DFT (r2SCAN) predicts that sulfur-site tellurium (5-fold site) in MnSbS2Cl [Pnma, #62] (1 in every 16 substituted) (remark: not the ground state) has a net spin magnetic moment per cell of 40 μB and a maximum spin magnetic moment on a single atom of 4.503 μB.
DFT (r2SCAN) gives the (010) surface of SrSiO3 [Pna21, #33] (16.9 Å slab) a CBM depth below vacuum of 1.16 eV.
MS-PBEl predicts that CaLa2CSn [P2/m, #10] has a DOS within ~0.4 eV of E_F of 0.302 states/eV per atom.
hybrid DFT (HSE06) predicts that the (110) surface of SrScCuSeTe2 [Cmcm, #63] (7.9 Å slab) has an average distance from each atom to its closest neighbor of 2.607 Å, a film thickness (nucleus to nucleus) of 7.314 Å and a shortest interatomic contact of 2.355 Å.
hybrid DFT (HSE06) gives a neutral Cu vacancy in Sc3Cu2Ga9 [Immm] (42-atom cell, from the pure elements) (remark: doubtful: it includes the strain energy of another functional's geometry) a defect formation enthalpy ΔH_f of 0.48 eV.
hybrid DFT (HSE06) predicts that the (010) surface of lanthanum tungsten nitride (La2WN4) [Fddd, #70] (8.0 Å slab) has a calculated E_g of 1.82 eV.
SOGGA11 predicts that In3GaAl4P8 [Pm] has a calculated largest spacing between adjacent energy levels near the Fermi level of 1.157 eV and a calculated HOMO-LUMO energy gap ΔE_HL of 1.157 eV.
mBEEF gives the (100) surface of titanium niobium boride (TiNb2B2) [P4/mbm, #127] (12.2 Å slab) a DOS within ~0.2 eV of E_F of 0.766 states/eV per atom.